Simulation summary

gaseous SiF3(OiPr)⁺, doublet, cation of: trifluoro(isopropoxy)silane; ωB97X-D3(BJ); largest ∠F–Si–O 107 degrees